Calculated properties

Compound & Symmetry & Method & Calculated band gap [eV] & measured \\
\hline
Ag2CdGeTe2S2 & C2, no. 5 & evGW0 & 1.2 & - \\
Ag24TcP7Te32 & P1, no. 1 & HSE06 & 0.9 & - \\
bismuth(III) telluride & R-3m, no. 166 & HSE06+D3 & 0.6 & band gap 0.14 eV (298 K, indirect) \\
Zn8CrTi7N16 & P1, no. 1 & r²SCAN & 1.3 & - \\
BaZnOTe & P63mc & HSE06 & 3.0 & - \\
Ge2Te3 & C2/m, no. 12 & HSE06 & 1.3 & - \\
Li3NbS4 & P-43m, no. 215 & HSE06 & 3.8 & - \\
GeAsSe & P2221 & HSE06 & 2.1 & - \\
CsSbO3 & R-3, no. 148 & HSE06 & 4.4 & - \\
Li24Nb7PO32 & R3m, no. 160 & HSE06 & 5.4 & - \\
Sr4Ca11TiO16 & I4/mmm, no. 139 & r2SCAN0 & 3.0 & - \\
In2GeSe & I-42d & DD-r2SCANH with spin-orbit coupling & 0.4 & - \\
Ag2GaBS4 & I-4, no. 82 & HSE06 & 2.8 & - \\
Cu6TaVS8 & P-4m2 & HSE06 & 2.2 & - \\
ordered Sc0.125Ga0.875N & Cm, no. 8 & G0W0 with spin-orbit coupling & 3.6 & - \\
Rb2AgLuF6 & I4/m, no. 87 & HSE06 & 4.9 & - \\